DFT results

Within r2SCAN, RuSi in #221 (under uniaxial compression along [111], all other stress components relaxed) (remark: past the first instability in r2SCAN) is found to have a volumetric strain (expansion positive) under 12% compressive strain of -4.1 %, a volumetric strain (expansion positive) under 14% compressive strain of -5.0 %, a volumetric strain (expansion positive) under 16% compressive strain of -6.0 %, a volumetric strain (expansion positive) under 18% compressive strain of -7.0 %, a volumetric strain (expansion positive) under 20% compressive strain of -7.9 % and a volumetric strain (expansion positive) under 22% compressive strain of -8.8 %. Within r2SCAN, CoSi in #198 (B20 structure, shear plane (001), shear direction [100], other stress components held at zero) is found to have a volumetric strain at a shear strain of 18.6% of 1.7 %, a volumetric strain at a shear strain of 19.2% of 1.7 %, a volumetric strain at a shear strain of 20.1% of 1.9 % and a volumetric strain at a shear strain of 21% of 1.9 %.